DFT results

bare (0001) face of ruthenium, reaction Hf(NMe2)4 → C8H23HfN4* + H* (by C-H scission; Hf(NMe2)4 = tetrakis(dimethylamido)hafnium) at a full inhibitor layer of butanethiol (bound by BuSH → C4H9S* + ½ H2; 5.7 per nm²), less one molecule per cell,, 1.57 nm² of surface per supercell by r2SCAN+rVV10 (remark: an unconfirmed saddle) => net Bader charge of the reacting Ru atom at the TS 0.01 e, net Bader charge of the reacting C atom at the TS 0.57 e, net Bader charge of the reacting H atom at the TS -0.21 e